DFT results

When CF2 adsorbed on a free monolayer of WSe2 (coverage 0.66 per nm², intact) is calculated with r²SCAN+rVV10, the energy cost of deforming the surface to its adsorbed geometry is 0.00 eV, the adsorbate contribution to the deformation energy is 0.00 eV, the E<sub>int</sub> between the deformed adsorbate and surface is -0.19 eV, the non-local dispersion part of the adsorption energy is -0.12 eV, the ZPE change on adsorption is 0.02 eV and the highest harmonic ν̃ of the adsorbate is 1185 cm-1. We ran r2SCAN on a-InGaZnO<sub>4</sub> containing one V_O (cooling rate = 270 K/ps) (N = 168 atoms, sample 5) (remark: a learned potential made the glass; not checked against measurements; the RPA puts such levels lower in energy; corrected for the glass's own relaxation) and found that its energy of the conduction band minimum relative to the (+2/0) transition level, between each charge state's most favourable site is -0.05 eV. We ran r2SCAN on a defect pair of interstitial O and Si incorporated on the Zr sublattice in monoclinic zirconium(IV) oxide in P2<sub>1</sub>/c (in the q = 0 charge state) and found that its Bader charge of one O atom 0.9 Å from the defect center is -0.83 e, its Bader charge of one O atom 1.9 Å from the defect center is -1.46 e, its O Bader charge averaged over 2 atoms of the type with the lower signed value among 2 types 2.0 Å from the defect center is -1.45 e, its Bader charge of one O atom 2.0 Å from the defect center (higher value of the 2 types at that distance) is -0.68 e, its Bader charge of one O atom 2.6 Å from the defect center is -1.49 e and its Bader charge of one O atom 2.8 Å from the defect center is -1.29 e. When the reaction SiOCH(CH3)2* → CH3CH(CH3)O* + Si* on Si-terminated C49-TiSi2(021) (axes a < c < b) is calculated with rev-vdW-DF2 (remark: this method missed its lab check), the energy barrier for the surface reaction from the adsorbed initial state is 0.88 eV. We ran ωB97M-V//ωB97X-D3(BJ) on bond cleavage in gaseous CF<sub>2</sub>Br⁻ yielding CF<sub>2</sub>⁻ and a neutral Br atom (remark: not checked against measurements) and found that its dissociation energy D_0 is 3.45 eV. We ran PBE0-D3(BJ) on the gas-phase reaction Ti(NMe2)4(NCMe) → Ti(NMe2)4 + MeCN (NCMe: acetonitrile) (remark: a ligand is only loosely held) and found that its initial-state Ti-N bond length for the ligand that is lost is 4.673 angstrom, its total Mayer-Wiberg bond order to the leaving ligand is 0.00, its net Bader charge on the leaving group in the reactant is -0.02 e and its vertical electronic dissociation energy (unrelaxed fragments) is 29 kJ/mol. We ran HSE06-D3(BJ)//r²SCAN+rVV10 with a CCSD(T) cluster correction on the reaction MeOH → OMe* + H* (dissociative adsorption) on bare α-quartz SiO2(0001), closed by siloxane bridges (1.44 nm² cell) (remark: not checked against measurements) and found that its pre-reaction adsorption energy (negative = energetically favorable) is -0.25 eV. When the reaction 4 Zn(C2H5)2(g) + RuCl4(g) → Ru(s) + 4 Zn(C2H5)Cl(g) + 4 C2H4(g) + 2 H2(g) is calculated with ωB97M(2) with measured sublimation enthalpies (remark: the same calculation in ωB97M-V missed its lab check), the ΔH(298 K) of reaction is -3.52 eV. When one Kr atom in hydrogenated amorphous silicon carbon nitride (SiCN:H) with 39 at.% H (model composition Si<sub>36</sub>N<sub>22</sub>C<sub>28</sub>H<sub>54</sub>) is calculated with PBE0-D3(BJ) on r²SCAN+rVV10 geometries (remark: not checked against measurements; the glass is a bond-switching model), the median lowest-site insertion energy E<sub>ins</sub> (5 cells, free-gas reference, negative = bound) is -0.26 eV. We ran rev-vdW-DF2 on the step H<sub>2</sub>* + F* → HF* + H* on Mo(110) with a preadsorbed F coverage of 10.7 nm⁻² (surface cell area 1.12 nm²) (remark: this method missed its lab check on clean surfaces' barriers; the layer has a lower arrangement that the search missed; the clean surface's value is doubtful) and found that its change in transition-state energy from the clean surface, with both energies relative to the gas is 0.63 eV. We ran r²SCAN ΔSCF on r²SCAN+rVV10 geometries on a surface Hf atom (bonded to 4 O and 2 F, and to Cl of the adsorbate; 1.0 Å below the adsorbate-free surface's top heavy atom) beside intact adsorbed MoO2Cl2 on fluorinated monoclinic HfO2(001), with 7.6 bridging F per nm² (coverage 0.95 per nm²) (remark: its lab check passed, but had no case like this; one of several forms of this termination; the surface is metastable, as it has a lower form; partly dissociated, with a bond stretched by over 18%; its calibration, in a metal, may not carry over; less sure for a transition metal in a compound) and found that its E<sub>B</sub>(Hf 4f7/2) (adsorbate-free surface E<sub>vac</sub> = 0, calibrated to one experimental line) is 23.17 eV. When the gas-phase dissociation IrF(CO) → Ir(CO) + F is calculated with r²SCAN-D4//ωB97X-D3(BJ) (remark: not checked against measurements), the 0 K bond dissociation energy is 4.34 eV. We ran ωB97M-V//ωB97X-D3(BJ) on the fragmentation of gaseous Ru(OH)<sub>2</sub> into Ru(OH) and OH⁻ upon electron capture (remark: not checked against measurements) and found that its thermochemical onset at 0 K is 2.17 eV. We ran HSE06 on Sn adatom on freestanding monolayer 1T-SnS<sub>2</sub> (remark: such values missed their lab check) and found that its charge-state transition level (2+/1+) referenced to the VBM is 1.26 eV, its charge-state transition level (2+/1+) under the CBM is 1.27 eV and its ε(+2/+1) vs. vacuum is -6.19 eV. We ran BEEF-vdW on rev-vdW-DF2 geometries on an ordered monolayer of the phosphonic acid C2H7O3P (R-PO(OH)2 → RPO3H* + ½ H2, R = ethyl) on (111) face of bare copper (3.64 molecules per square nanometre, with 1 in the computational cell) (remark: not checked against measurements) and found that its average reaction energy per adsorbate (uncoated surface and gas as reference, negative = favourable) is -0.93 eV and its work function of the bare surface is 4.98 eV. When a Mo atom (bonded to O and 4 Cl, and to O of the surface) of intact adsorbed MoOCl4 on amorphous Al<sub>2</sub>O<sub>3</sub> bearing 7.2 OH groups per square nanometer (at a coverage of 0.90/nm²) is calculated with r²SCAN ΔSCF on r²SCAN+rVV10 geometries (remark: not checked against measurements; one small patch, and a learned potential made the glass; the surface is metastable, as it has a lower form; less sure for a transition metal in a compound), the initial-state part of the Mo 3d5/2 shift (relative to Mo bonded to O and 4 Cl in gaseous MoOCl4) is -0.61 eV.